Computed values

monoclinic C12H12Se4 (space group C2/m), pressure: 4.5 GPa | DFT (r2SCAN) | electron effective mass: 0.75 mₑ
triclinic KSeO4 (space group P-1) | DFT-PBEsol | electron effective mass: 1.39 mₑ
monoclinic gallium arsenate (GaAsO4) (space group P2_1/c), at the lattice parameters of ScAsO4 | DFT (r2SCAN) | electron effective mass: 0.18 mₑ
rhombohedral NaBrF2 (space group R-3m) | DFT (r2SCAN) | electron effective mass: 0.83 mₑ
tetragonal Cs2ScI5 (cesium scandium iodide) (space group P4/mmm), +1.5% strain along [001], no Poisson relaxation | optB86b-vdW (remark: doubtful) | electron effective mass: 3.20 mₑ
Cd3Y2O6 (space group R3m), on the lattice of Mg3Y2O6 | DFT (r2SCAN) | electron effective mass: 0.31 mₑ
magnesium metasilicate post-perovskite (space group Cmcm) | DFT (r2SCAN) | electron effective mass: 0.39 mₑ
triclinic C7H7ClO4 (space group P-1), +4.5% biaxial strain in (010), no Poisson relaxation | rVV10 (remark: doubtful: the cell isn't fully relaxed) | electron effective mass: 9.04 mₑ
triclinic RbSeO4F (space group P-1) | PBEsol+D3 | electron effective mass: 2.95 mₑ
triclinic C14H10N4O4 (space group P-1), -2.4% uniaxial deformation along [100] | HSE06+D3(BJ) (remark: doubtful) | electron effective mass: 3.84 mₑ
orthorhombic Al4CaBaSe4Te4 (space group C222), +1.5% uniaxial deformation along [010] | DFT (r2SCAN) | electron effective mass: 0.45 mₑ
rhombohedral Pb3ZnS4 (lead zinc sulfide) (space group R-3m) | hybrid DFT (HSE06) | electron effective mass: 0.27 mₑ